Calculated properties

Formula, Space group, Case, Method, Remark, Result
Ho₂Ni₂In (110) surface, Cmmm, "top layer Ho, then Ni", r²SCAN, -, surface energy σ 1.52 J/m^2
Cd5TeSe4, P3m1, "(10-10) surface, ending in Cd5Te2Se3 over Cd5Se5, from the bulk band edges", r2SCAN+rVV10, -, VBM depth below vacuum 5.43 eV
InP, -, "vacancy-mediated selenium diffusion on the phosphorus sublattice, charge state 0", HSE, -, migration barrier for 3D percolation 2.31 eV; highest transition state energy for dopant hopping 1.78 eV
BaGeF₆, R3̄m, "chromium at the germanium position, in the growth limit that most favours this defect", r2SCAN with HSE06 band edges, "Its formation energy is below zero at every Fermi level, so either the crystal takes up this defect in bulk, or a competing phase that would limit it isn't listed", formation energy with the Fermi level at midgap -0.28 eV